Formula; System; Method; Remark; Result
Cl replacing N in the TiN(001)/m-ZrO2(010)/TiN(001) stack with 5.5 additional O per square nanometre; site in the electrode's interface layer (interface 1), CN(Ti) = 5, 9.2×10¹³ cm⁻²; r2SCAN meta-GGA; "one site in one model; includes a wider rearrangement of the stack; not checked against measurements"; E_f(EF,electrode) relative to molecular Cl2 and molecular N2 1.12 eV
clean (100) surface of tungsten; one impact of a neutral 15 eV He atom, incident along the normal, on a line that passes 0.77 Å from W at the top and 1.23 Å from W 1.5 Å below the top, slab at 0 K; r2SCAN molecular dynamics; "not checked against measurements; one trajectory, not a mean"; N_broken (slab bonds, final) 0.00
gaseous MnOBr2; name: dibromooxomanganese; binary-encounter-Bethe (BEB) theory on Hartree-Fock orbitals with an ωB97M-V threshold; "not checked against measurements; its ionization threshold is unsure; Hartree-Fock's electronic state may differ from DFT's"; "Maxwell-averaged electron ionisation rate coefficient ⟨σv⟩ at Te = 2 eV 2.4e-16 m³/s; Maxwell-averaged electron ionisation rate coefficient ⟨σv⟩ at Te = 3 eV 2.3e-15 m³/s; Maxwell-averaged electron ionisation rate coefficient ⟨σv⟩ at Te = 5 eV 1.6e-14 m³/s; Maxwell-averaged electron ionisation rate coefficient ⟨σv⟩ at Te = 10 eV 8.2e-14 m³/s"
amorphous InGaZnO4; nearest metal to an H on metal at an O vacancy holding two H (charge 0); HSE06 on r2SCAN geometries; "such values missed their lab check, which had only other elements; a learned potential made the glass; some sites include a lasting rearrangement of the glass"; "absolute value of C_Q(¹¹⁵In), averaged over 8 In-occupied sites 358 MHz; unsigned quadrupolar coupling C_Q of the ¹¹⁵In nucleus, lowest value among 8 sites where the species is In 160 MHz; maximum magnitude of the ¹¹⁵In quadrupolar coupling constant C_Q over 8 In sites 597 MHz; 1σ variation over 8 In sites in the unsigned ¹¹⁵In NMR quadrupolar coupling C_Q 141 MHz"